Compound & Symmetry & System & Functional & Remark & Result \\
\hline
FePt2 & I4/mmm & (001) surface, 11.3 Å film & HSE06 & doubtful: it includes the strain energy of another functional's geometry & surface energy 1.44 J/m² \\
Zr2Ta2MoC5 & Imm2, orthorhombic & - & r2SCAN & - & density of states within about 0.4 eV of the Fermi level 0.329 states/eV per atom \\
PdAu2Ag5 & Pbam, orthorhombic & neutral missing gold atom (v_Au), 32-atom cell, μ_i = μ_i(pure element) & r2SCAN & - & formation energy 1.12 eV \\
Au3Ag4In2 & C2/m & (100) surface, 8.8 Å film & r2SCAN & - & work function 4.23 eV \\